First-principles data

InAl2N3 [P3m1], -3% uniaxial strain along [0001] / MACE-MPA-0 (machine-learned potential) / total energy per atom referenced to zero strain: 11.59 meV atom⁻¹ / uniaxial stress (tension positive): -10.07 GPa
GaAlAsSb [Pmm2] / DFT (PBEsol) / volume per atom: 25.7 Å^3/atom
NiAu₂CuSn₂ [Immm], uniaxially strained by +2.25% along [001] / AM05 / D(E) averaged from about 0.2 eV below to about 0.2 eV above EF: 0.431 states/eV per atom
CdHgS2 [P3m1], 1 + 1 superlattice / DFT (PBEsol) / highest Γ-point phonon frequency of the simulation cell: 290.4 cm-1
Mg₂Zn₃S₄Se [R3m] / r2SCAN meta-GGA / volume per atom: 21.4 Å^3/atom
Ba3As2P [P-62m] / r2SCAN+D3(BJ) / theoretical smallest valence-to-conduction band gap at the same k-point: 0.727 eV
Co4AlGa2Ge [Pmmm] / DFT (PBEsol) / D(E) averaged from about 0.4 eV below to about 0.4 eV above EF: 0.565 states/eV per atom / spin polarization near the Fermi level: 21.84 % / Hill shear modulus: 79.36 GPa / VRH Young's modulus: 209.7 GPa / highest Γ-point phonon frequency of the simulation cell: 355.2 cm-1 / maximum atom-resolved spin moment: 0.441 Bohr magnetons
BaCu₂O₂ [I4₁/amd] / DFT (PBEsol) / bulk modulus K: 77 GPa
ordered Ta₀.₅Nb₀.₅W [P2/m] / DFT (PBEsol) / bulk modulus K: 257 GPa
ordered In₀.₇₅Al₀.₂₅P [R3m] / HSE06 hybrid DFT / volume per atom: 24.3 Å^3/atom
ordered SnS₀.₅Se₀.₅ [Pmn2₁] / rVV10 / volume per atom: 27.5 Å^3/atom
W2Cu [P-3m1] / HSE06 hybrid DFT / theoretical band gap: 0.00 eV
Cs2KCuF6 [Fm-3m] / r2SCAN+rVV10 / net spin moment: 0.20 μ_B/atom
TiNb₃B₄ [Cm] / HSE06 hybrid DFT / bulk modulus K: 272 GPa
CrRe₃Fe₂Al₂ [Fmmm] / r2SCAN meta-GGA / volume per atom: 12.9 Å^3/atom
HfVF₆ [Fm3̄m] / PBEsol+SOC / theoretical band gap: 1.39 eV
Ni₅Ge [C2/m] / DFT-LDA / D(E) averaged from about 0.2 eV below to about 0.2 eV above EF: 1.406 states/eV per atom / spin polarization near the Fermi level: -13.20 % / maximum atom-resolved spin moment: 0.107 Bohr magnetons
CdZn₄SeTe₄ [R3m] / r2SCAN+D4 / effective mass of electrons: 0.13 mₑ
Sr₂PdAg [P4/mmm] / DFT-LDA / D(E) averaged from about 0.2 eV below to about 0.2 eV above EF: 0.493 states/eV per atom / Fermi-surface average of vF: 5.733 10⁵ m/s
BeMg₃SeTe₃ [Cm] / vdW-DF3-opt1 / volume per atom: 28.6 Å^3/atom
Ti₆HfNb₂In₃ [Cmmm], -1.2% isotropic strain within the (001) plane / DFT (PBEsol) (remark: without LO-TO splitting) / highest optical phonon frequency at Γ: 248 cm-1
Rb₂PdF₃Cl [Amm2] / SevenNet-l3i5 (machine-learned potential) / bulk modulus K: 13 GPa
TaHfWMo [P4mm] / DFT (PBEsol) / formation energy per atom: -0.02 eV/atom
Rh₃Sn [I4/mmm], -3% isotropic strain within the (100) plane / DFT-LDA / D(E) averaged from about 0.2 eV below to about 0.2 eV above EF: 1.341 states/eV per atom / Fermi-surface average of vF: 1.996 10⁵ m/s